Calculated properties

Formula  System  Theory  Remark  Result
Si vacancy close to the interface of a Si₀.₅Ge₀.₅ epilayer pseudomorphically strained to Si(001)  0.7 Å from interface 1 into the Si, bonds to 1 Ge and 3 Si  r2SCAN  one site in one model; one charge is only metastable; the defect moves or rebonds away from this site; the same calculation in HSE06 missed its lab check  transition level above valence band of Si0.5Ge0.5 (-1/-2) 0.32 eV
Si-centred dangling bond with mixed Si₂Ge back-bonding near SiO₂ on Si-strained Si₀.₅Ge₀.₅(001)  located in Si₀.₅Ge₀.₅, interface 2 at a distance of 0.8 Å  HISS  one site in one model; the same calculation in HSE06 failed its lab check on Si and SiC  transition level above valence band of Si0.5Ge0.5 (0/-1) 0.72 eV